Computed values

We ran r2SCAN on the (01-11) surface of Sc2AlH2 (P-3m1) and found that its surface formation energy is 0.98 J/m^2. We ran band alignment in G0W0 (on r2SCAN's bands) on the (11-20) surface plane of Bi2SeS2 (R-3m, no. 166) and found that its IP (G0W0) is 5.82 eV and its depth of the G0W0 quasiparticle conduction band edge below the vacuum level is 4.47 eV. When Pb4GeTe5 (R-3m, no. 166) is calculated with HSE06, the calculated E_gap is 0.99 eV. We ran r2SCAN on the (110) surface of Ga2TeSe2 (I41md) (remark: on (110), C next to Ga, H to Se) and found that its r2SCAN energy of CH4 fragments coadsorbed on neighboring sites is 0.45 eV.